DFT results

Crystal; Space group; System; Functional; Remark; Result
Ti3GaC; Pm-3m, No. 221; -; LDA; -; average DOS within approximately ±0.2 eV of the Fermi level 0.633 states/eV per atom
Pt3Ni2CuAl6; Cmmm, No. 65; -0.75% (001) biaxial strain; PET-OMat-S (machine-learned potential); -; volume 13.7 Å³/atom
Cu2SnSiP4; I-4, No. 82; -; MS0; doubtful: it includes the strain energy of another functional's geometry; ΔE_f -0.02 eV/atom
SnNbMo2S8; P-6m2, No. 187; -; r2SCAN+D3(BJ); -; average DOS within approximately ±0.4 eV of the Fermi level 0.222 states/eV per atom
MgZn3SeTe3; P3m1, No. 156; -; r²SCAN; -; theoretical bandgap 1.19 eV
GeTi4C4Sn; I-4, No. 82; -; HSE06; doubtful: it includes the strain energy of another functional's geometry; ΔE_f 0.08 eV/atom
Zn2B2SiO7; P-421m, No. 113; -; DD-r2SCANH; -; theoretical bandgap 6.87 eV
Hf3TaSn2; P-3m1, No. 164; cell parameters taken from Ti3TaSn2; r²SCAN; -; "average DOS within approximately ±0.2 eV of the Fermi level 0.447 states/eV per atom; Voigt–Reuss–Hill shear modulus 72.63 GPa; Hill Young's modulus E_H 196.3 GPa; elastic stiffness coefficient c11 342.4 GPa; elastic stiffness coefficient c12 183.8 GPa; elastic stiffness coefficient c13 137.7 GPa"
C20H12F2N4O4; Cc; -; HSE06+D3(BJ); doubtful: the cells may differ in a second way, such as a distortion that only some of them made, so their differences needn't come from the stated change; theoretical bandgap 2.29 eV
Fe14AlSn; Cmmm; -; PBEsol; -; total magnetic moment per atom 1.85 μ_B/atom
K2O; P42/mnm, No. 136; -; MACE-MPA-0 (machine-learned potential); -; "elastic stiffness coefficient c44 11.56 GPa; isotropic Poisson ratio (VRH) 0.313"
Ni3Ag2Cu2; C2/m, No. 12; -; PET-OMat-S (machine-learned potential); -; volume 13.0 Å³/atom
C14H10In2Cl4O4; P-1, No. 2; -; rVV10; doubtful: it relaxed to a cell whose proportions differ from the given one's by over 8%; volume 12.9 Å³/atom
KScSSe; R3m; -; RPA@r2SCAN; -; ΔE_f -1.97 eV/atom
UPdSn; P63/mmc; -; HSE06; -; volume 20.7 Å³/atom
CaYCu2Sn2; P-3m1, No. 164; -; AM05; -; volume 21.7 Å³/atom